| Compound | Symmetry | System | experimental value | Theory | Remark | Result |
|---|---|---|---|---|---|---|
| Ba2YPO6 | Fm-3m | - | - | r²SCAN+rVV10 | - | frequency of the lowest Γ-point optical mode 137 1/cm; highest phonon frequency at Γ with the non-analytical term correction 769 1/cm |
| rubidium tetrathiotungstate | Pnma | - | - | an optimally tuned hybrid (PBE-based) | - | optimally tuned short-range exact-exchange fraction 28.0 %; quadratic spread of the Wannier function used to tune the functional 2.28 Å² |
| GaSbO4 | I41md | - | - | r²SCAN+rVV10 with independent particles and HSE06's gap, at long wavelengths | - | static birefringence Δn (IPA) 0.087; independent-particle refractive index in the long-wavelength limit 1.94 |
| PtCuZn | Cmmm | - | - | r2SCAN | - | V/N 13.4 Å³ per atom |
| BaPdF6 | R-3m | - | - | r2SCAN | - | ΔEf -2.61 eV atom⁻¹ |
| Pd2Bi | I4/mmm | - | - | PBE | - | ΔEf -0.24 eV atom⁻¹ |
| Ba2SrOI4 | P-1 | - | - | r2SCAN | - | ΔEf -2.28 eV atom⁻¹ |
| antifluorite disodium telluride | - | - | - | HSE06 | - | theoretical energy gap 2.88 eV |
| cubic strontium zirconium trioxide | - | - | SrZrO3 (Pnma): formation enthalpy -1767.3 kJ/mol, or -3.6634 eV/atom (298 K) | r2SCAN | - | ΔEf -3.55 eV atom⁻¹ |
| Ba4TlSn3 | Pmm2 | - | - | phonons alone in r²SCAN, at 300 K | - | mean free path of conduction electrons at 300 K with the r2SCAN meta-GGA 9.9 nm |
| Bi4I3Br | Cm | - | - | HSE06 | - | theoretical energy gap 1.18 eV |
| CaCuGe | P-6m2 | - | - | r2SCAN | - | ΔEf -0.49 eV atom⁻¹ |
| Li2CaSiO4 | Pmn21 | - | - | r2SCAN | without LO-TO splitting | top zone-centre optical mode 954 1/cm |
| RbNa2CuO2 | I4/mmm | - | - | r²SCAN+rVV10 | - | theoretical density 3.80 g/cm3; energy above the lowest-energy combination of other phases -17 meV/atom; cohesive energy (E_coh) 3.40 eV atom⁻¹ |
| In3AsSe3 | Cmc21 | - | - | r²SCAN+rVV10 | - | electron density-of-states effective mass 0.13 m0; electron effective mass in the lightest direction 0.12 m0; electron effective mass in the heaviest direction 0.17 m0; vertical energy gap from the conduction band edge to the next band up 1.07 eV; hole DOS mass 0.85 m0; mh* along the lightest direction 0.22 m0 |
| Mn3GeN | I4/mcm | - | saturation moment per atom 0.158 μB (T4 tetragonal, approximate, extrapolated to 0 K and infinite field) | r2SCAN | - | magnetization M 0.65 μB per atom |
| InAl3Se4 | R3m | - | - | HSE06 | - | theoretical Eg^dir 1.87 eV |
| dirubidium peroxide | Immm | - | - | DD-r²SCANH with spin-orbit coupling | - | theoretical energy gap 5.58 eV |
| NiPd2Be3 | P-3m1 | - | - | r2SCAN | - | V/N 10.4 Å³ per atom |
| double perovskite Cs2KInF6 | - | - | - | r2SCAN | - | ΔEf -3.03 eV atom⁻¹ |
| cadmium metastannate | R3c | - | CdSnO3 (perovskite): band gap 3.0 eV | HSE06 | - | theoretical energy gap 2.47 eV |
| CaAlSiO4(OH) | P212121 | - | - | r2SCAN | - | optical permittivity ε_opt 2.99; frequency of the lowest Γ-point optical mode 142 1/cm; highest phonon frequency at Γ with the non-analytical term correction 2795 1/cm; average frequency of the IR-active modes 324 1/cm |
| ordered PbZr0.5Ti0.5O3 | I4mm | - | - | HSE06 | - | ΔEf -2.44 eV atom⁻¹ |
| Mg2Ni3Sn2 | R3m | - | - | r2SCAN | - | theoretical density 6.86 g/cm3; cohesive energy (E_coh) 3.69 eV atom⁻¹; density of states at the Fermi level 0.493 per eV per atom |
| Y2Bi2Te3 | R-3m | - | - | r²SCAN+D4 | - | V/N 35.5 Å³ per atom |
| Al4Si7P5 | P-4m2 | - | - | r²SCAN, at 300 K with vibrations | - | vibrationally corrected r²SCAN volume at 300 K 20.25 Å³ per atom |
| RbAlS2 | I4/mcm | - | - | r²SCAN+rVV10 | - | theoretical Eg^dir 4.43 eV |
| TlPbBi | P3m1 | - | - | r²SCAN+rVV10 | - | theoretical density 11.18 g/cm3; cohesive energy (E_coh) 2.60 eV atom⁻¹; density of states at the Fermi level 0.465 per eV per atom |
| Nb2PI2 | P-3m1 | - | - | r²SCAN+rVV10 | - | V/N 25.4 Å³ per atom |
| K2ZrWO6 | Fm-3m | - | - | r²SCAN, of the electrons alone, at long wavelengths | - | n 2.225; birefringence δ 0.000 |
| LiSi2As3 | Cc | temperature: 300, grain: 50 | - | Boltzmann equation in r²SCAN | - | r2SCAN BTE lattice thermal conductivity at 300 K, averaged over x, y and z 15.48 W m-1 K-1; lowest principal lattice thermal conductivity at 300 K from the phonon Boltzmann equation with r2SCAN force constants 13.56 W m-1 K-1; ratio of κL in the most conductive direction to that in the least conductive at 300 K (Boltzmann transport, r²SCAN) 1.28; mean ratio of phonon line width to phonon frequency at 300 K (DFT-BTE, r2SCAN) 0.5 %; r2SCAN BTE coherent share of κ_lat at 300 K 1 %; κL (r2SCAN, T = 300 K, grain size 50 nm) 5.0 W m-1 K-1 |
| AuO2 | P42/mnm | - | - | r2SCAN | - | ΔEf 0.11 eV atom⁻¹ |